Computed values

Crystal	Space group	Case	Method	Remark	Isotropic component of the ¹⁷⁷Hf hyperfine tensor [MHz]	¹⁷⁷Hf anisotropic hyperfine parameter b (A∥ = a + 2b) [MHz]
monoclinic HfO2	P21/c	F on O's site next to La on Hf's site, charge +1, spin 1/2, on the O site with 3 Hf at a mean 2.08 Å, about C1 symmetry, nucleus: Hf with 7 O at 2.03 to 2.23 Å, 3.11 Å from the atom with the most spin	PBEsol on HSE06 geometries	the isotropic part lacks core polarization	-6.84	-0.26